DFT results

[GGA-PBEsol] Ir3Si (I4/mcm), under biaxial strain of -1% in the (110) plane: cell volume per atom = 13 Å³ per atom
[PET-MAD-S 1.6 (machine-learned potential)] AlGa2As2P (Imm2): cell volume per atom = 22 Å³ per atom
[r2SCAN+D3(BJ)] BiSnAu (R-3m): cell volume per atom = 27 Å³ per atom
[HSE06+D3] Ga2TeS (P-6m2), P3m1 order with 0% unlike pairs: cell volume per atom = 26 Å³ per atom